| compound | symmetry | case | functional | result |
|---|---|---|---|---|
| magnesium copper silicide MgCuSi | P63/mmc, no. 194 | - | r²SCAN | density 4.17 g/cm³; energy above competing phases 106 meV/atom; cohesive energy 3.51 eV/atom; states at Fermi level 0.29 per eV per atom |
| zinc disulfide | Pa-3, no. 205 | (100) surface plane | r²SCAN | ionization potential 5.4 eV |